First-principles data

Mg2NbN3 (space group C2/c), Ti on Nb's site, in the growth that favours it most by r2SCAN with HSE06 band edges (remark: further charges may be stable) -> formation energy with Fermi level at valence band top (charge 0) 1.66 eV, formation energy with Fermi level at valence band top (charge -1) 1.77 eV
hafnium(IV) sulfide (space group R-3m), Gd-on-Hf substitution (Gd_Hf), defect formation energy minimized over growth conditions by r2SCAN+rVV10 with HSE06 band edges -> formation energy with Fermi level at valence band top (charge -1) 2.15 eV
Rb2Li14Pb3O14 (space group Immm), Pb antisite on the Li site (Pb_Li), 16o position (0.23, 0.34, 0.13), in the growth limit where the defect forms most readily by r2SCAN with HSE06 band edges (remark: further charges may be stable) -> formation energy with Fermi level at valence band top (charge +1) -0.01 eV
3C-carborundum (space group F-43m), Nb-on-Si substitution (Nb_Si), defect formation energy minimized over growth conditions by r2SCAN with HSE06 band edges (remark: further charges may be stable) -> formation energy with Fermi level at valence band top (charge +1) 1.76 eV, formation energy with Fermi level at valence band top (charge 0) 3.84 eV, formation energy with Fermi level at valence band top (charge -1) 7.01 eV
SrY2O4 (space group Fd-3m), interstitial O, in the growth that favours it most by r2SCAN with HSE06 band edges -> formation energy with Fermi level at valence band top (charge +1) 0.77 eV
PbFCl-type NdSF, P-on-S substitution (P_S), defect formation energy minimized over growth conditions by r2SCAN with HSE06 band edges -> formation energy with Fermi level at valence band top (charge +2) -0.33 eV
AgCuCdSnSe4 (space group I-4), Gd-on-Cd substitution (Gd_Cd), defect formation energy minimized over growth conditions by r2SCAN+rVV10 with HSE06 band edges -> formation energy with Fermi level at valence band top (charge +1) 0.93 eV, formation energy with Fermi level at valence band top (charge 0) 1.53 eV
trigonal lithium metaniobate, Fe-on-Nb substitution (Fe_Nb), defect formation energy minimized over growth conditions by r2SCAN with HSE06 band edges (remark: further charges may be stable) -> formation energy with Fermi level at valence band top (charge +3) -1.88 eV, formation energy with Fermi level at valence band top (charge +2) -0.24 eV, formation energy with Fermi level at valence band top (charge +1) 0.80 eV, formation energy with Fermi level at valence band top (charge 0) 1.98 eV, formation energy with Fermi level at valence band top (charge -1) 4.39 eV, formation energy with Fermi level at valence band top (charge -2) 6.62 eV
Hf3SnO8 (space group P2), F-on-O substitution (F_O), Wyckoff site 2e at 0.28, 0.21, 0.82, growth conditions giving the lowest defect formation energy by r2SCAN with HSE06 band edges -> formation energy with Fermi level at valence band top (charge 0) 1.76 eV
LaPdSbO6 (space group P312), W-on-Sb substitution (W_Sb), reservoirs: phases into which the host would decompose by r2SCAN with HSE06 band edges -> formation energy with Fermi level at valence band top (charge +1) -1.11 eV, formation energy with Fermi level at valence band top (charge 0) 1.44 eV, formation energy with Fermi level at valence band top (charge -1) 4.45 eV
Ca2Ti3O8 (space group C2/m), O self-interstitial (O_i), defect formation energy minimized over growth conditions by r2SCAN with HSE06 band edges (remark: further charges may be stable) -> formation energy with Fermi level at valence band top (charge +3) -1.34 eV, formation energy with Fermi level at valence band top (charge +2) -0.46 eV
distrontium divanadate (space group C2/m), Mo-on-vanadium substitution (Mo_V), defect formation energy minimized over growth conditions by r2SCAN with HSE06 band edges -> formation energy with Fermi level at valence band top (charge +1) -1.82 eV, formation energy with Fermi level at valence band top (charge 0) 1.99 eV
CaH2P2O7 (space group C2/c), C on O's site, site 4e at 0 0.53 0.25, in the growth that favours it most by r2SCAN with HSE06 band edges (remark: further charges may be stable) -> formation energy with Fermi level at valence band top (charge +2) 0.04 eV
Pb4Zr3TiO12 (space group P1), Zr vacancy, site 1a at 0.14 0.69 0.37, in the growth that favours it most by r2SCAN with HSE06 band edges -> formation energy with Fermi level at valence band top (charge +4) 2.06 eV, formation energy with Fermi level at valence band top (charge +3) 2.90 eV
tetragonal scheelite BiVO4 (space group I41/a), V vacancy, in the growth that favours it most by r2SCAN with HSE06 band edges -> formation energy with Fermi level at valence band top (charge +1) 4.02 eV
Sr4Bi2O9 (space group P21/c), Cl-on-O substitution (Cl_O), defect on 4e at 0.46, 0.03, 0.69, at the chemical potentials of the phases the host would decompose to by r2SCAN with HSE06 band edges (remark: further charges may be stable) -> formation energy with Fermi level at valence band top (charge +1) 0.02 eV
BaZrO3 (space group I4/mcm), La on Ba's site, in the growth that favours it most by r2SCAN with HSE06 band edges (remark: further charges may be stable) -> formation energy with Fermi level at valence band top (charge +1) -3.77 eV
δ-uranic oxide, Ta-on-U substitution (Ta_U), reservoirs: phases into which the host would decompose by r2SCAN with HSE06 band edges (remark: The perfect crystal gains by a distortion that a defect or a carrier set off in another calculation, so it is probably unstable at 0 K, and these numbers are for the undistorted form) -> formation energy with Fermi level at valence band top (charge -1) 2.62 eV
La3CuO2S3 (space group Pnma), S antisite on the O site (S_O), 4c position, (x, y, z) = (0.23, 0.25, 0.99), growth chemical potentials minimizing the defect's E_form by r2SCAN with HSE06 band edges -> formation energy with Fermi level at valence band top (charge +1) 1.33 eV, formation energy with Fermi level at valence band top (charge 0) 1.35 eV
gahnite (zinc aluminate), Mn-on-Zn substitution (Mn_Zn), defect formation energy minimized over growth conditions by r2SCAN with HSE06 band edges -> formation energy with Fermi level at valence band top (charge 0) 0.03 eV
AlSnSbO6 (space group P-31c), W-on-Sb substitution (W_Sb), defect formation energy minimized over growth conditions by r2SCAN with HSE06 band edges (remark: further charges may be stable) -> formation energy with Fermi level at valence band top (charge +1) -2.63 eV, formation energy with Fermi level at valence band top (charge 0) 0.52 eV
yavapaiite-type BaHf(PO4)2, O vacancy (V_O), Wyckoff 4i, x = 0.31, y = 0, z = 0.9, growth conditions giving the defect its lowest formation energy by r2SCAN with HSE06 band edges -> formation energy with Fermi level at valence band top (charge +2) -4.76 eV
chalcopyrite CuGaSe2 (space group I-42d), Mn on Cu's site, in the growth that favours it most by r2SCAN with HSE06 band edges (remark: further charges may be stable) -> formation energy with Fermi level at valence band top (charge +1) -0.31 eV
zirconium(IV) oxide (space group Pca21), Ba-on-Zr substitution (Ba_Zr), defect formation energy minimized over growth conditions by r2SCAN with HSE06 band edges -> formation energy with Fermi level at valence band top (charge 0) 5.00 eV, formation energy with Fermi level at valence band top (charge -2) 8.02 eV
Ba2TmNbO6 (space group Fm-3m), N-on-O substitution (N_O), defect formation energy minimized over growth conditions by r2SCAN with HSE06 band edges (remark: further charges may be stable) -> formation energy with Fermi level at valence band top (charge +3) -2.16 eV, formation energy with Fermi level at valence band top (charge +2) -1.24 eV, formation energy with Fermi level at valence band top (charge +1) 0.46 eV
polonium(IV) oxide (space group Fm-3m), Po self-interstitial (Po_i), defect formation energy minimized over growth conditions by r2SCAN with HSE06 band edges -> formation energy with Fermi level at valence band top (charge +2) 0.91 eV
BaHfN2 (space group P4/nmm), La-on-Ba substitution (La_Ba), defect formation energy minimized over growth conditions by r2SCAN with HSE06 band edges (remark: further charges may be stable) -> formation energy with Fermi level at valence band top (charge +1) -1.67 eV, formation energy with Fermi level at valence band top (charge 0) 0.61 eV
SrCaSe2 (space group P4/nmm), Mn-on-Ca substitution (Mn_Ca), defect formation energy minimized over growth conditions by r2SCAN+rVV10 with HSE06 band edges -> formation energy with Fermi level at valence band top (charge +2) 0.47 eV, formation energy with Fermi level at valence band top (charge +1) 0.34 eV, formation energy with Fermi level at valence band top (charge 0) 0.65 eV
Ag2O3 (space group Fdd2), interstitial Cu, in equilibrium with the phases into which the crystal would decompose by r2SCAN with HSE06 band edges -> formation energy with Fermi level at valence band top (charge +3) -0.84 eV, formation energy with Fermi level at valence band top (charge +2) -1.33 eV, formation energy with Fermi level at valence band top (charge +1) -0.08 eV
IGZO (space group R3m), Ta-on-Ga substitution (Ta_Ga), defect formation energy minimized over growth conditions by r2SCAN with HSE06 band edges (remark: further charges may be stable) -> formation energy with Fermi level at valence band top (charge +1) -1.27 eV
B-ditantalum pentoxide, Sb-on-Ta substitution (Sb_Ta), defect formation energy minimized over growth conditions by r2SCAN with HSE06 band edges -> formation energy with Fermi level at valence band top (charge +2) -0.68 eV, formation energy with Fermi level at valence band top (charge +1) -0.84 eV, formation energy with Fermi level at valence band top (charge 0) -0.02 eV
HfTiO4 (space group P-1), interstitial O, in the growth that favours it most by r2SCAN with HSE06 band edges -> formation energy with Fermi level at valence band top (charge +2) 0.91 eV